Calculated properties

When an O atom (bonded to 2 In and 1 Ga; 3.34 Å from the defect) at interstitial H (charge -1; as a hydroxyl; nearest metals Zn at 2.3 Å, In at 2.6 Å, Zn at 2.9 Å, In at 2.9 Å and Ga at 2.9 Å) in amorphous InGaZnO4 of low density (5.53 g/cm³) is calculated with DFT-r2SCAN (remark: not checked against measurements; a learned potential made the glass; metals trap two of the electrons, and in HSE06 such forms are almost never as stable as charge +1; without the cell's charged background, about 0.2 eV higher per unit of positive charge; with the core hole its sign may differ), the O 1s XPS binding energy shift (initial-state approximation) referenced to the mean of all O sites in the defect-free film is -0.01 eV and the initial-state O 1s core-level shift (CLS) from the same atom's binding energy in the pristine structure is -0.10 eV.